DFT results

When Ag2ZnGeTe4 [I-4] is calculated with r2SCAN+rVV10, the ⟨V_Bader⟩(Ag) is 25.0 Å^3, the ⟨V_Bader⟩(Zn) is 17.0 Å^3, the ⟨V_Bader⟩(Ge) is 20.8 Å^3 and the ⟨V_Bader⟩(Te) is 38.0 Å^3. When AcRuO4Cl [C2/m] is calculated with r²SCAN, the ⟨V_Bader⟩(Ac) is 21.9 Å^3, the ⟨V_Bader⟩(Ru) is 13.2 Å^3, the ⟨V_Bader⟩(Cl) is 34.4 Å^3 and the ⟨V_Bader⟩(O) is 17.4 Å^3. We ran r²SCAN on Ba2Sr3Ga5Sn [P-6m2] and found that its ⟨V_Bader⟩(Ba) is 30.9 Å^3, its ⟨V_Bader⟩(Sr) is 21.3 Å^3, its ⟨V_Bader⟩(Ga) is 26.6 Å^3 and its ⟨V_Bader⟩(Sn) is 59.3 Å^3. When Ti3Nb [Amm2] is calculated with r²SCAN, the ⟨V_Bader⟩(Ti) is 16.1 Å^3 and the ⟨V_Bader⟩(Nb) is 21.9 Å^3. We ran r²SCAN on Y2NiIrB2N2 [P-4m2] and found that its ⟨V_Bader⟩(Y) is 13.0 Å^3, its ⟨V_Bader⟩(Ni) is 11.2 Å^3, its ⟨V_Bader⟩(Ir) is 18.1 Å^3, its ⟨V_Bader⟩(B) is 5.7 Å^3 and its ⟨V_Bader⟩(N) is 14.8 Å^3. We ran r²SCAN on La3Co2Ga3 [C2/m] and found that its ⟨V_Bader⟩(La) is 23.4 Å^3, its ⟨V_Bader⟩(Co) is 16.2 Å^3 and its ⟨V_Bader⟩(Ga) is 24.1 Å^3. When W2NCl9 [P2_1/c] is calculated with r2SCAN+rVV10, the ⟨V_Bader⟩(W) is 10.9 Å^3, the ⟨V_Bader⟩(N) is 14.3 Å^3 and the ⟨V_Bader⟩(Cl) is 28.8 Å^3. We ran r²SCAN on Y6SbP4 [Cmcm] and found that its ⟨V_Bader⟩(Y) is 17.2 Å^3, its ⟨V_Bader⟩(Sb) is 45.0 Å^3 and its ⟨V_Bader⟩(P) is 31.4 Å^3.